Simulation summary

Task: estimate the transition-state theory on HSE06-D3(BJ)//r2SCAN+rVV10 result for the reaction Si-H* + Hf(MeCp)2Me(OMe) → Si-OMe* + HfH(MeCp)2Me (Hf(MeCp)2Me(OMe) = methoxo(methyl)bis(methylcyclopentadienyl)hafnium) on Si-H-terminated α-cristobalite SiO2(101) (4.9 groups/nm²) (supercell area 1.63 nm², p_gas = 10 Pa) (remark: r2SCAN+rVV10 missed its lab check on sticking probabilities; a lower path may exist).
Answer: Arrhenius activation energy E_a with the adsorbed state as initial state, T = 250 °C 1.15 eV, log10 of the surface reaction rate constant relative to the adsorbed state, k in s⁻¹, T = 250 °C -1.1, lg(k_rev/s⁻¹), T = 250 °C 1.7 and log10 of the reaction probability at 250 °C -12.8